First-principles data

r2SCAN run on AlCuPtPd (space group Fmmm, No. 69) finished: ΔEf = -0.69 eV/atom
HSE06 run on InAgRbCl6 (space group C2, No. 5) (remark: doubtful: the average over energy may be far from the value at the Fermi level itself, and can even change the other way) finished: density of states within about 0.4 eV of the Fermi energy = 0.307 states/eV per atom
PBEsol run on Cu2V (space group P6/mmm, No. 191), (10-10) surface plane, 14.3 Å film finished: density of states within about 0.2 eV of the Fermi energy = 0.807 states/eV per atom
HSE03 run on U3Si (space group I4/mcm), (101) surface, 7.3 Å film finished: work function = 3.38 eV
PBEsol run on Zn2MgS2Se (space group Imm2, No. 44) (remark: without LO-TO splitting) finished: highest phonon wavenumber at q = 0 (without LO–TO splitting) = 364 1/cm
PBEsol run on Zn7Se2Te5 (space group Cm, No. 8), Bi_Te (site 1 of 5), 1 in 15 finished: ΔE_sub = 1.87 eV
r2SCAN+SOC run on Au2RhY (space group I4/mmm, No. 139), (100) surface plane, 8.0 Å film finished: work function = 3.92 eV
r2SCAN run on Mo3V5 (space group P4/mmm, No. 123), (110) surface plane, 8.5 Å film finished: E_surf = 2.73 J m⁻²
PBEsol run on Sr3Cu4Al2 (space group C2/m), Y substituting for Sr (15-fold site), 1 in 9 finished: density of states within about 0.4 eV of the Fermi energy = 0.518 states/eV per atom
TM run on NbGaO4 (space group P2/c, No. 13), (001) surface plane, 4.9 Å film finished: electron affinity χ = 4.18 eV
MS1 run on ordered Mg0.5Zn0.5S0.5Se0.5 (space group P63mc, No. 186), V_S^0, 32-atom cell, from the pure elements (remark: doubtful: it includes the strain energy of another functional's geometry) finished: formation energy = 4.09 eV
BEEF-vdW run on Al6FeSi2 (space group P-62m, No. 189), (10-10) surface plane, 11.5 Å film finished: work function = 4.08 eV
HISS run on ZnPdRh2Sc4 (space group R-3m, No. 166), Zr_Sc (next to 1 Pd, 4 Rh and 3 Zn), 1 in 16 finished: density of states within about 0.4 eV of the Fermi energy = 0.423 states/eV per atom
r2SCAN+rVV10 run on MgLa2MnO6 (space group R-3), Ca substituting for Mg, 1 in 4 finished: ΔE_sub = 0.63 eV
HSE06 run on Hf2CN (space group R3m, No. 160), V_Hf^0 (next to 1 C and 3 N), 28-atom cell finished: density of states within about 0.4 eV of the Fermi energy = 0.192 states/eV per atom
r2SCAN run on Ti2PBi (space group P63/mmc, No. 194), H_i^0, 32-atom cell finished: maximum host-atom displacement = 0.250 angstrom